Calculated properties

We ran HSE06-D3(BJ)//r2SCAN+rVV10 on the reaction Zr* + 4 F* + 2 pyridine(g) → Zr vacancy + ZrF4(py)2(g) (py = pyridine) at a top Zr atom (originally bonded to 6 F; already out on the surface, 6.4 Å from its lattice site) on fluorinated (-111)-oriented slab of monoclinic ZrO2 with 18.0 × 10¹⁴ fluorine atoms per cm² (rebuilt surface structure, A_cell = 1.33 nm²) (remark: not checked against measurements; the surface has many rebuilt forms, and lower ones may exist; the surface is metastable, as it has a lower form) and found that its overall reaction energy, normalised to the number of atoms removed is 0.44 eV.

We ran rev-vdW-DF2//r2SCAN+rVV10 on the reaction Zr* + 4 F* + 4 HBr(g) → Zr vacancy + ZrBr4(g) + 4 HF(g) at a top Zr atom (originally bonded to 6 F) on β-ZrF4(-111) (1.80 nm² cell) (remark: r2SCAN+rVV10 missed its lab check on which materials etch) and found that its overall reaction energy, normalised to the number of atoms removed is 2.87 eV.